First-principles data

* cubic Rb2KYF6: GGA-PBEsol (remark: without LO-TO splitting) highest zone-center phonon 501 cm-1
* tetragonal Ni4Zn3 in I4/mmm: r²SCAN (remark: without LO-TO splitting) highest zone-center phonon 280 cm-1
* CuAs2O6 in P-1: SevenNet-l3i5 (machine-learned potential) (remark: without LO-TO splitting) highest zone-center phonon 797 cm-1
* tetragonal ScMnPd6 in P4/mmm: PET-OMat-S (machine-learned potential) (remark: without LO-TO splitting) highest zone-center phonon 206 cm-1
* monoclinic CdSnSTe in P2_1/m: PET-OMAD-S (machine-learned potential) (remark: without LO-TO splitting) highest zone-center phonon 191 cm-1
* triclinic C6H2B2Cl2O4 in P-1, under an applied pressure of 2 GPa: HSE06+D3(BJ) (remark: without LO-TO splitting) highest zone-center phonon 3305 cm-1
* Cu2In2Se2TeS in P1: PET-OMAD-S (machine-learned potential) (remark: without LO-TO splitting) highest zone-center phonon 288 cm-1
* cubic TbPtP in F-43m: GGA-PBEsol (remark: without LO-TO splitting) highest zone-center phonon 195 cm-1
* orthorhombic Y2ScInN4 in Pmmm: PET-MAD-S 1.6 (machine-learned potential) (remark: without LO-TO splitting) highest zone-center phonon 598 cm-1
* rhombohedral Zn2Cd3S3Se2 in R3m: PET-OMat-S (machine-learned potential) (remark: without LO-TO splitting) highest zone-center phonon 304 cm-1
* orthorhombic SrNi2Ga5 in Immm: PET-OMat-S (machine-learned potential) (remark: without LO-TO splitting) highest zone-center phonon 308 cm-1
* monoclinic C10H4F3NO2S in P2_1/c, under an applied pressure of 2 GPa: HSE06+D3(BJ) (remark: without LO-TO splitting) highest zone-center phonon 3317 cm-1